First-principles data

With r2SCAN+rVV10, we obtain for adsorption structure of MoCl5 on bare, non-hydroxylated β-Ga2O3(010) (coverage 0.73 per nm², intact) (remark: partly dissociated, with a bond stretched by over 18%; the gap nearly closes, so it's sensitive to the cell and method; the surface is metastable, as it has a lower form; at best metastable, as a reacted form is lower in r2SCAN+rVV10; a bond of the surface opens) a minimum Cl-Ga distance between adsorbate Cl and surface Ga of 2.20 Å, a minimum Mo-O distance between adsorbate Mo and surface O of 1.80 Å and a largest Mo-Cl bond length change, adsorbed minus free molecule of 0.401 Å.